Computed values

clean Si(001)-2×1, strained by +3.0% in its plane, reaction C (adatom) + Si (top layer) → C (top layer) + Si (adatom) (incorporation of an adatom), 2.51 nm² cell; r2SCAN+rVV10; mean bond length ⟨d(C–host)⟩ in the adatom configuration: 1.83 Å; average C–host bond length for C in the top layer: 1.85 Å
amorphous indium gallium zinc oxide with an atomic ratio of In:Ga:Zn = 1:3:6, O atom (bonded to 2 Ga and 1 Zn; 3.44 Å from the defect) at an O vacancy holding one H (charge +1; as H on metal; the missing O was bonded to 1 In and 2 Zn; nearest metals Zn at 1.9 Å, In at 2.1 Å, Zn at 2.4 Å, Zn at 3.0 Å and Zn at 3.0 Å); r2SCAN (remark: such values missed their lab check; a learned potential made the glass); ¹⁷O quadrupolar coupling constant C_Q: 5.49 MHz; quadrupolar asymmetry parameter η<sub>Q</sub>: 0.46
isolated Cu_ad on pseudomorphic Cu_2ML/Co(0001); r2SCAN+rVV10 (remark: this method missed its lab check on metal adatoms; the added element's arrangement is assumed); adsorption energy referenced to the isolated gas-phase atom (negative if bound): -3.131 eV
the reaction COOH* → CO2* + H* on Ni-terminated δ-Ni2Si(100) (axes b < a < c); harmonic transition-state theory on RPBE//rev-vdW-DF2; log10 of the rate constant of the forward reaction in s⁻¹ at 200 °C: 2.7; log10 of the rate constant of the forward reaction in s⁻¹ at 300 °C: 4.6; log10 of the rate constant of the forward reaction in s⁻¹ at 400 °C: 6.0; 300 °C reverse rate constant per site at unit coverages, log10(k/s⁻¹): 3.8
the reaction Ru(C6H6)(chd)* + O* → Ru(chd)* + cyclo[CH(O)CHCHCHCHCH]* on Ru(10-15), chd: 1,3-cyclohexadiene; r2SCAN+rVV10//rev-vdW-DF2 (remark: this method puts whole depositions too far uphill); ΔE<sub>rxn</sub> (species adsorbed separately): -0.59 eV
GaSb, point defect Mo<sub>i</sub>; DD-RSH-CAM (remark: an unsure finite-size correction; a lower state may be missing; this method missed its lab check on levels); emission linewidth at 300 K for electron capture by the +1 charge state: 0.18 eV
thermal ALD of TiSi<sub>2</sub> with TiBr<sub>4</sub> precursor followed by SiH<sub>3</sub>Cl co-reactant on TiSi<sub>2</sub>(021) (C49 phase, Si termination, a < c < b), doses: 10 Pa for 2 s then 100 Pa for 10 s, with 5 s purges; a mean-field microkinetic model on r2SCAN+rVV10//rev-vdW-DF2 (worse than guessing on published processes) (remark: this model missed its lab check; some by-products' volatility is assumed; saturation is unsure, as dense layers rebuild the surface; no growth of TiSi2, with solid TiCl3 favoured; that may be false, as this functional puts deposition too far uphill); net GPC (Si, 100 °C): 0.00 atoms/nm²; net GPC (Ti, 100 °C): 0.00 atoms/nm²
clean (100) surface of silicon with p(2×2) ordering of buckled dimers, Si atom (in C6H15O3Si; bonded to H and 3 O) of reacted Si(OEt)4 (split into C6H15O3Si (on Si) and C2H5O (on Si)), coverage 0.85 per nm²; r2SCAN+rVV10 (remark: other products may be lower); bonded Si–H distance: 1.47 Å; smallest bond length d(Si–O): 1.61 Å; maximum Si–O bond length: 1.73 Å; vertical offset Δz from the highest non-H atom of the pre-adsorption surface: 2.5 Å
amorphous SiO<sub>2</sub> surface with an OH density of 4.1 nm⁻², reaction O-[C3H9Si]* + Zr(NMe2)4 → O-Zr(NMe2)3* + [C3H9Si]NMe2 (Zr(NMe2)4 = tetrakis(dimethylamido)zirconium) at a full inhibitor layer of (dimethylamino)trimethylsilane (bound by SiMe3(NMe2) + H* → SiC3H9* + C2H7N; 2.8 per nm²), 1.45 nm² cell, gas at 10 Pa; transition-state theory on optB88-vdW//r2SCAN+rVV10 (remark: not checked against measurements; one patch of a glass that a learned potential made; the slab has a lower form; with estimated vibrations); log10 of the net turnover frequency in s⁻¹ at 150 °C, neglecting competing reactions: -22.0; log10 of the net turnover frequency in s⁻¹ at 250 °C, neglecting competing reactions: -19.0; log10 of the net turnover frequency in s⁻¹ at 350 °C, neglecting competing reactions: -17.0
gaseous TaF5(NH3), name: amminepentafluorotantalum; ωB97M-V//ωB97X-D3(BJ); tantalum 5d content of the orbital containing the added electron in the relaxed negative ion: 70 %; fluorine 2p content of the orbital containing the added electron in the relaxed negative ion: 17 %; weight of the relaxed anion's excess-electron orbital outside the span of the occupied free-atom shells: 10 %; r.m.s. radius of the attached electron's orbital in the geometry-optimised anion: 1.4 Å
intermediate of the gas-phase ligand exchange CoCp2 + AlH3 → CoHCp + AlH2Cp, doublet, with both the old and the new bonds; PBE0-D3(BJ)//ωB97X-D3(BJ) (remark: not checked against measurements); enthalpy minus the summed enthalpies of the isolated reactants, all at 298 K: -72.3 kJ mol⁻¹
a free-standing (111) film of 5 cation layers cut from monoclinic (P21/c) HfO2, with 4 × (O added as a peroxide) on each face per 49 Å² cell; r2SCAN+rVV10 (remark: the same calculation in HSE06 missed its lab check; the k-mesh can miss a band edge); E<sub>vac</sub> − E<sub>VBM</sub>(bulk) averaged over both surfaces: 8.46 eV
polar orthorhombic (Pca21) ZrO2 with In on 6.25% of the cation sites and compensating vacancies on 1.56% of the O sites, (001) film at +2% biaxial strain, one quasi-random Zr30In2O63 cell, single domain, axis 1 the long one and 3 along the polarization as counted from fluorite; r2SCAN+rVV10; clamped-ion piezoelectric coefficient e33: 0.56 C/m²; ionic contribution to the piezoelectric coefficient e33: -2.53 C/m²; C33 at fixed internal atomic coordinates: 402 GPa
gaseous Rh(MeCp)⁻, quartet, anion of: (methylcyclopentadienyl)rhodium; ωB97X-D3(BJ); Hirshfeld partial charge on rhodium: -0.37 e; Hirshfeld charge on the MeCp ligand: -0.63 e; net Hirshfeld spin population at the Rh site: 2.59; spin population on the MeCp fragment from Hirshfeld analysis: 0.41
gas-phase reaction SnH3(OiPr) → SnH4 + Me2CO; transition-state theory on ωB97M(2)//PBE0-D3(BJ) (remark: not checked against measurements); log10 of the high-pressure-limit unimolecular rate constant k∞ in s⁻¹ at 200 °C: -10.7; log10 of the high-pressure-limit unimolecular rate constant k∞ in s⁻¹ at 300 °C: -6.6; log10 of the high-pressure-limit unimolecular rate constant k∞ in s⁻¹ at 400 °C: -3.6
calcium- and silicon-codoped wurtzite AlN, with 16.7% and 16.7% of cation sites occupied, respectively, (0001) film at +2% biaxial strain, one quasi-random Al32Ca8Si8N48 cell, single domain; LDA (remark: not checked against measurements); stress-form piezoelectric constant (e33): 1.73 C/m²; stress-form piezoelectric constant (e31): -0.48 C/m²; stress-form piezoelectric constant (e15): -0.26 C/m²; e31,f: -1.19 C/m²
bare amorphous InGaZnO4, surface O atom (bonded to Ga and In, and to Mg of the adsorbate; 0.1 Å below the adsorbate-free surface's top heavy atom) beside intact adsorbed MgCp2, coverage 0.86 per nm²; r2SCAN+rVV10 (remark: one small patch, and a learned potential made the glass; partly dissociated, with a bond stretched by over 18%; at best metastable, as a reacted form is lower); bonded O–Ga distance: 1.84 Å; bonded O–In distance: 2.04 Å; substrate–adsorbate bond distance d(O–Mg): 1.93 Å
Σ57 (227)[1-10] symmetric tilt grain boundary in bcc Mo; PBEsol + Landauer transport (remark: the same calculation in r2SCAN missed its lab check); resistance–area product (RA): 0.860 fΩ m²; 1 − T̄ (T̄ = mean electron transmission probability): 52.1 %; ballistic Landauer conductance per unit area: 0.6058 ×10¹⁵ S/m²
germanium-doped Hf<sub>0.5</sub>Zr<sub>0.5</sub>O<sub>2</sub> in the polar Pca2_1 phase, Ge on 6.25% of cation sites, (001) film at 0% biaxial strain, one quasi-random Hf15Zr15Ge2O64 cell; r2SCAN (remark: not checked against measurements); one third of the trace of the static dielectric tensor at fixed strain: 25.5; low-frequency dielectric constant along the growth direction at constant strain: 28.2; ε<sub>∞</sub> (mean): 4.82; static relative permittivity ε<sub>r</sub> along the long axis a at constant strain: 19.8; ε<sub>22</sub>^S (static): 28.5; static dielectric constant along the polar c axis at fixed strain: 28.2
Ge-H oxidation in Ge(SiH<sub>3</sub>)<sub>2</sub>F-H (SiGe model cluster) by CH3COOOH(aq), 3 further explicit waters, etchant at 1 mol/L, multistep oxidation; ωB97M-V/SMD//B3LYP-D4 (remark: this method missed its lab check; probably too high, as this functional overestimates saddles with a long O-O bond); Gibbs energy of the second transition state relative to the separated reactants (Ge-O forms, H-O forms, Ge-H breaks and O-O breaks, 25 °C): 125.6 kJ/mol
OH-terminated amorphous Al<sub>2</sub>O<sub>3</sub> (7.2 OH nm⁻²), B atom (bonded to 3 F, and to O of the surface) of intact adsorbed BF3, coverage 0.90 per nm²; PBEsol ΔSCF on r2SCAN+rVV10 geometries (remark: not checked against measurements; one small patch, and a learned potential made the glass; the surface is metastable, as it has a lower form; a bond of the surface opens); B 1s binding energy shift relative to B bonded to 3 F in gas-phase BF<sub>3</sub>: -3.22 eV
an O vacancy with added 2 H near the interface of amorphous HfO2 on amorphous In2O3, 0.6 Å into the amorphous In2O3 from interface 1; r2SCAN (remark: one site in one model; a lower structure may be missing; the passivant doesn't stay bonded at the defect; binding against interstitial H probably comes from the glass's unlike sites, not an attraction; includes a wider rearrangement of the stack; not checked against measurements); H binding energy, positive when bound, referenced to 2 separate H_i 4.9 Å into a-In<sub>2</sub>O<sub>3</sub>, E<sub>F</sub> at mid-gap of a-In<sub>2</sub>O<sub>3</sub>: 0.34 eV
bare TiN(100), MoF6 adsorbed on a full inhibitor layer of acetic acid (bound by AcOH → C2H3O2* + ½ H2; 5.6 per nm²), less one molecule per cell,, 1.78 nm² cell; rev-vdW-DF2//r2SCAN+rVV10 (remark: not checked against measurements); molecular E<sub>ads</sub>, negative for exothermic adsorption: -3.04 eV
wurtzite AlN (space group P63mc), Be on Al's site next to a vacancy of Al, net spin 1 μB at charge +1 and 0 μB at charge 0, in a metastable form at charge +1; HISS (remark: the same atoms are lower as another defect; may be a broken-symmetry spin state; the spin is unsure; such values missed their lab check); emission linewidth at 0 K for electron capture by the +1 charge state: 0.52 eV